amorphous SiO2 with 4.1 OH per nm², bis(cyclopentadienyl)ruthenium adsorbed on a full inhibitor layer of butylphosphonic acid (bound by BuPO3H2 + OH* → PC4H10O3* + H2O; 3.4 per nm²), less one molecule per cell,, 1.45 nm² cell by transition-state theory on optB88-vdW//r2SCAN+rVV10 (remark: not checked against measurements; one patch of a glass that a learned potential made; the slab has a lower form; with estimated vibrations) → Arrhenius parameter Ea of molecular desorption at 250 °C 1.15 eV, log10[k_des,mol (s⁻¹)] at 150 °C 2.5, log10[k_des,mol (s⁻¹)] at 250 °C 5.2, log10[k_des,mol (s⁻¹)] at 350 °C 7.0